DFT results

crystal & symmetry & system & method & remark & ⁷⁵As isotropic hfcc [MHz] & ⁷⁵As anisotropic hyperfine constant b (A∥ = a + 2b) [MHz] \\
\hline
zinc-blende gallium arsenide & - & complex formed by a substitutional tin impurity at the gallium site and hydrogen in an interstitial position, charge +1, spin 1/2, about C3v symmetry, nucleus: As with 3 Ga at 2.47 Å and 1 Sn at 2.60 Å, 2.6 Å from the atom with the most spin, mean of 3 alike & DD-PBE0 on HSE06 geometries & this charge is never the stable one; the isotropic part lacks core polarization & 22.5 & 26.7 \\
wurtzite gallium nitride & P6$_3$mc, no. 186 & complex formed by a substitutional arsenic impurity at the nitrogen site and a substitutional calcium impurity at the gallium site, charge 0, spin 1/2, about C3v symmetry, nucleus: As with 3 Ga at 2.28 Å and 1 Ca at 2.63 Å, part of the defect and with the most spin & DD-PBE0 on HSE06 geometries & the isotropic part lacks core polarization & -19.9 & 229 \\